A sheet of PdZrWSe6 was studied in LDA (remark: doubtful), where its work function Φ equals 5.72 eV.
A neutral Zr-on-Cr antisite in ZrTi3CrC5 (space group R3m) (40-atom cell, from the pure elements) was studied in r2SCAN, where its energy of formation equals -2.53 eV.
CaYPS (space group R3m) was studied in HSE06, where its atomic volume equals 23.3 Å³/atom.
Within PBEsol, substitutional gold on the cobalt site in β-CoGa (1 in 16) is found to have a density of states within about 0.4 eV of the Fermi energy of 0.583 states/eV per atom, a DOS spin polarization near EF of 15.49 %, a M_tot per cell of 4.319 μB and a highest spin magnetic moment among all atomic sites of 0.339 μB.
The (010) surface of Ga2Al3P3Sb2 (space group Imm2) (10.1 Å film) was studied in HSE06, where its calculated band gap equals 0.86 eV.
Within HSE06, the (001) surface of Fe2Ir (space group C2/m) (11.7 Å film) is found to have a calculated band gap of 0.00 eV.
Y2TaNbSe8 (space group C2) was studied in PBEsol, where its atomic volume equals 23.8 Å³/atom.
Sr2TeBr2 (space group R-3m) was studied in SevenNet-l3i5+D3(BJ) (machine-learned potential), where its enthalpy of formation equals -2.10 eV per atom.
Within r2SCAN, substitutional bromine on the oxygen site (site 4 of 5) in Sr2Ta2O7 (space group Cmcm) (1 in 28) is found to have an energy of substitution of 4.26 eV.
Within PBEsol, In6As5Sb (space group P-1) is found to have a density of states within about 0.4 eV of the Fermi energy of 0.476 states/eV per atom.
Substitutional hafnium on the tantalum site in Ta2WGe3Si3 (space group C2) (1 in 6) was studied in r2SCAN, where its lattice constant a equals 4.824 angstrom, its b lattice parameter equals 8.449 angstrom, its cell length c equals 6.633 angstrom, its average distance from the impurity site to the 10 nearest atoms equals 2.759 angstrom and its relative change in mean atomic volume equals 1.046 %.
Ba2Au (space group Fd-3m) was studied in SevenNet-0 (machine-learned potential), where its longitudinal sound velocity vl (polycrystalline) equals 2.126 km/s, its transverse sound velocity vt of the polycrystalline aggregate equals 1.016 km/s and its θD from the mean sound velocity equals 90.26 K.
Within r2SCAN+D3(BJ)-ATM, Au (space group Im-3m) is found to have a density of states within about 0.4 eV of the Fermi energy of 0.265 states/eV per atom.
The (100) surface of TiCoGeSi (space group Pmn21) (7.6 Å film) was studied in WC, where its work function Φ equals 4.53 eV.
Sr2CuNiGeSi (space group Pmm2) was studied in LDA, where its density of states within about 0.4 eV of the Fermi energy equals 0.581 states/eV per atom.
Substitutional iodine on the sulfur site (site 1 of 3) in orthorhombic Cu2ZnSiS4 (3.12% I) was studied in PBEsol (remark: doubtful: the moment doesn't fit the electron count, so bands are partly filled on this k-mesh), where its M_tot per cell equals 0.750 μB and its highest spin magnetic moment among all atomic sites equals 0.166 μB.